r2SCAN meta-GGA predicts that an O atom (bonded to 2 In and 2 Zn; 3.16 Å from the defect) at interstitial H (charge -1; as H on metal; nearest metals In at 1.9 Å, Zn at 1.9 Å, In at 2.3 Å, Ga at 3.1 Å and In at 3.3 Å) in amorphous InGaZnO4 of low density (4.75 g/cm³) (remark: not checked against measurements; a learned potential made the glass; usually not the lowest form at this charge; includes a lasting rearrangement of the glass; without the cell's charged background, about 0.2 eV higher per unit of positive charge; with the core hole its sign may differ) has an initial-state O 1s binding-energy shift (relative to its element's mean in the defect-free film) of 0.34 eV and an initial-state O 1s binding-energy shift (relative to the same atom without the defect) of 0.10 eV. r2SCAN meta-GGA predicts that an O atom (bonded to 2 In and 2 Zn; 3.72 Å from the defect) at interstitial H (charge +1; as a hydroxyl; nearest metals In at 2.6 Å, Zn at 2.6 Å, In at 2.7 Å, In at 2.8 Å and Ga at 3.2 Å) in amorphous phase of In-Ga-Zn-O with 4:1:1 cation stoichiometry (remark: not checked against measurements; a learned potential made the glass; without the cell's charged background, about 0.2 eV higher per unit of positive charge; with the core hole its sign may differ) has an initial-state O 1s binding-energy shift (relative to its element's mean in the defect-free film) of -0.12 eV and an initial-state O 1s binding-energy shift (relative to the same atom without the defect) of 0.32 eV. r2SCAN meta-GGA gives an O atom (bonded to 1 In and 2 Ga; 3.35 Å from the defect) at interstitial H (charge +1; as a hydroxyl; nearest metals In at 2.7 Å, In at 2.7 Å, In at 2.7 Å, Ga at 3.0 Å and In at 3.3 Å) in amorphous ternary oxide containing indium and gallium in a mole ratio of 1 to 1 (remark: not checked against measurements; a learned potential made the glass; without the cell's charged background, about 0.2 eV higher per unit of positive charge; with the core hole its sign may differ) an initial-state O 1s binding-energy shift (relative to its element's mean in the defect-free film) of 0.38 eV and an initial-state O 1s binding-energy shift (relative to the same atom without the defect) of -0.02 eV. r2SCAN meta-GGA gives an O atom (bonded to 3 In and 1 Ga; 2.97 Å from the defect) at interstitial H (charge -1; as a hydroxyl; nearest metals Ga at 2.4 Å, Ga at 2.5 Å, In at 2.7 Å, Ga at 2.8 Å and In at 3.0 Å) in amorphous ternary oxide containing indium and gallium in a mole ratio of 3 to 1 (remark: not checked against measurements; a learned potential made the glass; it may ionize in a larger cell; metals trap two of the electrons, and in HSE06 such forms are almost never as stable as charge +1; includes a lasting rearrangement of the glass; without the cell's charged background, about 0.2 eV higher per unit of positive charge; with the core hole its sign may differ) an initial-state O 1s binding-energy shift (relative to its element's mean in the defect-free film) of 0.29 eV and an initial-state O 1s binding-energy shift (relative to the same atom without the defect) of -0.33 eV. r2SCAN meta-GGA predicts that an O atom (bonded to 1 In and 3 Zn; 3.08 Å from the defect) at interstitial H (charge -1; as a hydroxyl; nearest metals Zn at 2.5 Å, Zn at 2.5 Å, Zn at 2.7 Å, In at 2.9 Å and Zn at 3.1 Å) in amorphous In-Zn oxide (In:Zn = 1:2) (remark: not checked against measurements; a learned potential made the glass; it may ionize in a larger cell; metals trap two of the electrons, and in HSE06 such forms are almost never as stable as charge +1; includes a lasting rearrangement of the glass; without the cell's charged background, about 0.2 eV higher per unit of positive charge; with the core hole its sign may differ) has an initial-state O 1s binding-energy shift (relative to its element's mean in the defect-free film) of -0.12 eV and an initial-state O 1s binding-energy shift (relative to the same atom without the defect) of -0.13 eV. r2SCAN meta-GGA predicts that an O atom (bonded to 3 In; to 3 In and 1 Ga without the defect; 3.32 Å from the defect) at an O vacancy holding one H (charge -1; as H on metal; the missing O was bonded to 3 In and 1 Ga; nearest metals Ga at 1.6 Å, In at 2.2 Å, In at 2.4 Å, In at 2.5 Å and Ga at 3.4 Å) in amorphous phase of In-Ga-Zn-O with 2:1:2 cation stoichiometry (remark: not checked against measurements; a learned potential made the glass; it may ionize in a larger cell; metals trap two of the electrons, and in HSE06 such forms are almost never as stable as charge +1; includes a lasting rearrangement of the glass; without the cell's charged background, about 0.2 eV higher per unit of positive charge; with the core hole its sign may differ) has an initial-state O 1s binding-energy shift (relative to its element's mean in the defect-free film) of -0.18 eV and an initial-state O 1s binding-energy shift (relative to the same atom without the defect) of -0.17 eV. r2SCAN meta-GGA gives an O atom (bonded to 3 In; 3.96 Å from the defect) at interstitial H (charge +1; as a hydroxyl; nearest metals In at 2.6 Å, In at 2.7 Å, Ga at 2.9 Å, In at 3.0 Å and Ga at 3.1 Å) in amorphous phase of In-Ga-Zn-O with 3:1:2 cation stoichiometry (remark: not checked against measurements; a learned potential made the glass; without the cell's charged background, about 0.2 eV higher per unit of positive charge; with the core hole its sign may differ) an initial-state O 1s binding-energy shift (relative to its element's mean in the defect-free film) of -0.26 eV and an initial-state O 1s binding-energy shift (relative to the same atom without the defect) of 0.18 eV. r2SCAN meta-GGA gives an O atom (bonded to 1 In and 3 Zn; 3.31 Å from the defect) at interstitial H (charge -1; as a hydroxyl; nearest metals Zn at 2.5 Å, In at 2.6 Å, In at 2.7 Å, Zn at 2.8 Å and In at 2.8 Å) in amorphous In-Zn oxide (In:Zn = 1:1) (remark: not checked against measurements; a learned potential made the glass; it may ionize in a larger cell; metals trap two of the electrons, and in HSE06 such forms are almost never as stable as charge +1; includes a lasting rearrangement of the glass; without the cell's charged background, about 0.2 eV higher per unit of positive charge; with the core hole its sign may differ) an initial-state O 1s binding-energy shift (relative to its element's mean in the defect-free film) of -0.13 eV and an initial-state O 1s binding-energy shift (relative to the same atom without the defect) of -0.26 eV.